Relaxed structures from a DFT study of the aqueous cleavage of the Si-O bond of SiF3-OZr(OH)3 (a cluster model of a silicate of Zr) by OH⁻; 3 further explicit waters

They can include metastable forms and fragments. Learned potentials proposed many of the starting structures.

The reactants' complex (3 F, 10 H, 8 O, 1 Si and 1 Zr atoms, charge -1, singlet), relaxed in B3LYP-D4 in a continuum of water:
23
pbc="F F F"
O 1.157 -0.218 -2.996
Zr 1.053 -0.028 -0.988
O 3.042 0.139 -0.729
O 0.813 0.189 1.347
O -1.082 -0.189 -0.949
Si -2.508 -0.209 -0.335
F -3.679 -0.407 -1.407
F -2.763 -1.375 0.736
F -2.92 1.128 0.45
O 0.7 2.056 -0.881
O -0.133 -2.315 1.916
O -0.461 2.606 1.437
O 1.011 -2.078 -0.464
H 0.419 -0.284 -3.617
H 3.664 0.22 0.004
H 0.287 0.985 1.602
H 1.464 2.635 -1.011
H -0.074 2.518 0.516
H -1.092 -2.312 1.77
H 0.264 -2.359 0.995
H -1.411 2.453 1.319
H 1.857 -2.549 -0.47
H 0.392 -0.605 1.756

The products' complex (3 F, 10 H, 8 O, 1 Si and 1 Zr atoms, charge -1, singlet), relaxed in B3LYP-D4 in a continuum of water:
23
pbc="F F F"
O -2.7 -0.225 2.027
Zr -1.268 -1.276 1.022
O -1.624 0.426 -0.558
O 0.127 0.403 1.941
O 0.397 -1.59 -0.059
Si 1.979 1.453 -1.47
F 2.903 2.806 -1.463
F 2.481 1.129 -3.067
F 1.488 1.824 0.13
O -0.824 -2.474 2.609
O 2.619 0.019 -0.905
O 0.376 1.57 -1.943
O -2.538 -2.492 0.006
H -2.79 0.718 2.215
H -2.216 1.141 -0.28
H -0.32 1.053 2.504
H -0.054 -3.059 2.606
H 0.646 0.923 1.285
H 1.184 -1.077 -0.317
H -0.879 0.856 -1.055
H 0.231 1.417 -2.889
H -2.274 -3.034 -0.75
H 3.056 -0.512 -1.587

An intermediate (3 F, 10 H, 8 O, 1 Si and 1 Zr atoms, charge -1, singlet), relaxed in B3LYP-D4 in a continuum of water:
23
pbc="F F F"
O 1.248 0.156 3.052
Zr -0.23 0.457 1.688
O -1.696 -0.371 2.828
O 0.001 -1.777 0.954
O 1.004 0.715 0.106
Si 1.8 0.393 -1.27
F 3.419 0.1 -1.196
F 1.569 -1.342 -1.102
F 2.15 2.039 -1.611
O -0.694 2.391 2.074
O 1.003 0.243 -2.75
O -1.48 -0.796 -2.312
O -1.867 0.449 0.014
H 2.174 0.358 2.862
H -2.247 -1.16 2.743
H -0.81 -2.268 0.751
H 0.947 1.08 -3.235
H -1.39 -1.754 -2.195
H -0.574 -0.481 -2.557
H -1.737 -0.049 -0.844
H -0.371 3.14 1.555
H -2.767 0.248 0.313
H 0.548 -1.772 0.131

An intermediate (3 F, 10 H, 8 O, 1 Si and 1 Zr atoms, charge -1, singlet), relaxed in B3LYP-D4 in a continuum of water:
23
pbc="F F F"
O -2.74 -0.655 1.885
Zr -1.164 -1.096 0.726
O -1.812 0.561 -0.723
O -0.182 0.669 1.784
O 0.651 -0.756 -0.479
Si 1.78 0.529 -1.184
F 1.747 -0.365 -2.644
F 2.849 1.663 -1.886
F 3.113 -0.421 -0.661
O -0.214 -2.451 1.862
O 1.788 1.396 0.368
O 0.364 1.453 -1.686
O -2.013 -2.397 -0.556
H -2.912 0.113 2.447
H -2.349 1.274 -0.346
H -0.739 1.425 2.02
H 0.685 -2.798 1.786
H 0.629 1.032 1.261
H 0.946 -1.619 -0.807
H -0.981 0.996 -1.141
H 0.481 2.403 -1.545
H -2.527 -2.177 -1.345
H 2.601 1.222 0.862

An intermediate (3 F, 10 H, 8 O, 1 Si and 1 Zr atoms, charge -1, singlet), relaxed in B3LYP-D4 in a continuum of water:
23
pbc="F F F"
O -1.977 -1.225 1.035
Zr -0.516 -1.228 -0.806
O -1.669 -2.607 -1.703
O -1.545 0.442 -1.303
O 0.61 0.345 0.643
Si 0.224 1.81 1.368
F 1.626 2.536 0.767
F 0.752 2.061 2.9
F -1.198 1.077 2.044
O 0.987 -0.984 -2.196
O 2.963 -0.058 -0.624
O -0.709 2.956 0.603
O 0.608 -2.504 0.306
H -1.811 -0.399 1.548
H -2.499 -2.428 -2.167
H -1.539 1.362 -1.006
H 1.539 0.316 0.286
H 2.36 -0.403 -1.338
H 3.368 0.74 -0.993
H -1.655 2.899 0.803
H -1.832 -1.957 1.656
H 1.084 -2.346 1.131
H 0.829 -0.405 -2.957
